DFT results

compound & space group & theory & result \\
\hline
ScPdCu2Ni2 & #44 & r²SCAN+rVV10 & electronic DOS in a window of about ±0.4 eV centered on the Fermi energy 0.732 states/eV per atom; ΔH_mix relative to ScPdNi4 (F-43m) and ScPdCu4 (F-43m) -9.896 meV per atom \\
B4AlN2As3 & R3m & DFT (PBEsol) & lowest Γ-point phonon frequency excluding acoustic modes (imaginary reported as negative) -49.67 cm-1 \\